## Gd<sub>3</sub>KNa<sub>2</sub>S<sub>6</sub> (C2/m, monoclinic)
DFT (PBEsol) results
lowest optical phonon at the zone centre (negative if imaginary): 75.32 cm⁻¹

## 3R-NbSe<sub>2</sub> (R3m, rhombohedral), -1% equibiaxial strain in (0001)
rVV10 results
lowest optical phonon at the zone centre (negative if imaginary): 124.7 cm⁻¹

## RbHg<sub>2</sub>InSe<sub>4</sub> (I222, orthorhombic)
DFT (PBEsol) results
lowest optical phonon at the zone centre (negative if imaginary): 29.27 cm⁻¹
mean electronic relative permittivity: 6.642
long-wavelength refractive index (mean over directions): 2.577

## ZrTiGe (P-62m, hexagonal)
PET-OMat-S (machine-learned potential) results
lowest optical phonon at the zone centre (negative if imaginary): 115.4 cm⁻¹

## TiHfGaAl (Pmmm, orthorhombic)
DFT (PBEsol) results
lowest optical phonon at the zone centre (negative if imaginary): 137.1 cm⁻¹

## Y<sub>2</sub>Zn<sub>6</sub>Sn (P-3m1, trigonal)
PET-MAD-S 1.6 (machine-learned potential) results
lowest optical phonon at the zone centre (negative if imaginary): 82.87 cm⁻¹

## Cu<sub>7</sub>Si (Fm-3m, cubic), ε_[110] = -1%, uniaxial
HSE06 hybrid DFT results
lowest optical phonon at the zone centre (negative if imaginary): 78.73 cm⁻¹

## ordered CdS<sub>0.4</sub>Se<sub>0.6</sub> (R3m, rhombohedral), +1% equibiaxial strain in (0001)
r2SCAN meta-GGA results
lowest optical phonon at the zone centre (negative if imaginary): 25.49 cm⁻¹

## LuScAl<sub>4</sub>S<sub>8</sub> (C2/m, monoclinic)
PET-MAD-S 1.6 (machine-learned potential) results
lowest optical phonon at the zone centre (negative if imaginary): 86.15 cm⁻¹

## ordered In<sub>0.125</sub>Ga<sub>0.875</sub>Sb (R3m, rhombohedral)
r2SCAN meta-GGA results
lowest optical phonon at the zone centre (negative if imaginary): 23.41 cm⁻¹
mean lattice thermal conductivity at 300 K: 17.03 W/(m K)
lattice thermal conductivity across the c axis at 300 K: 19.18 W/(m K)
lattice thermal conductivity along the c axis at 300 K: 12.73 W/(m K)
mean lattice thermal conductivity at 300 K with a single isotope of each element: 17.31 W/(m K)
experiment: In0.125Ga0.875Sb (alloy, F-43m): thermal conductivity = 0.08 W/(cm K), or 8 W/(m K) (polycrystal, 300 K)

## Hf<sub>2</sub>InS (R3m, rhombohedral)
PET-MAD-S 1.6 (machine-learned potential) results
lowest optical phonon at the zone centre (negative if imaginary): 64.09 cm⁻¹

## HfGe<sub>2</sub>Si<sub>3</sub>N<sub>8</sub> (R-3m, rhombohedral)
r2SCAN meta-GGA results
lowest optical phonon at the zone centre (negative if imaginary): 104.4 cm⁻¹
mean lattice thermal conductivity at 300 K: 12.94 W/(m K)
lattice thermal conductivity across the c axis at 300 K: 11.96 W/(m K)

## ZrIr<sub>2</sub>Zn (P4/mmm, tetragonal)
BEEF-vdW results
lowest optical phonon at the zone centre (negative if imaginary): 115.8 cm⁻¹

## Ga<sub>2</sub>SeTe<sub>2</sub> (Imm2, orthorhombic), (001) biaxial strain, ε<sub>∥</sub> = +3%, ε<sub>⊥</sub> = 0
r2SCAN meta-GGA results
lowest optical phonon at the zone centre (negative if imaginary): 50.08 cm⁻¹
mean electronic relative permittivity: 7.929
long-wavelength refractive index (mean over directions): 2.816

## NiAs-type MgSe, -0.75% equibiaxial strain in (0001)
r2SCAN meta-GGA results
lowest optical phonon at the zone centre (negative if imaginary): 127.6 cm⁻¹
mean lattice thermal conductivity at 300 K: 5.523 W/(m K)
lattice thermal conductivity across the c axis at 300 K: 4.869 W/(m K)
lattice thermal conductivity along the c axis at 300 K: 6.833 W/(m K)
mean lattice thermal conductivity at 300 K with a single isotope of each element: 5.730 W/(m K)

## RbKNaSb (P6<sub>3</sub>mc, hexagonal)
r2SCAN meta-GGA results
lowest optical phonon at the zone centre (negative if imaginary): 36.52 cm⁻¹